| crystal | system | theory | remark | Hf 4f7/2 binding energy (referenced to the vacuum level of the adsorbate-free surface, calibrated to one measured line) [eV] |
|---|---|---|---|---|
| pristine (001) facet of m-HfO2 | surface Hf atom (bonded to 6 O, and to Cl of the adsorbate; 1.1 Å below the adsorbate-free surface's top heavy atom; one of 2 alike) beside intact adsorbed AlCl3, adsorption density 0.95 nm⁻² | PBEsol ΔSCF on r2SCAN+rVV10 geometries | its lab check passed, but had no case like this; the surface is metastable, as it has a lower form; its calibration, in a metal, may not carry over; at best metastable, as a reacted form is lower; less sure for a transition metal in a compound | 21.97 |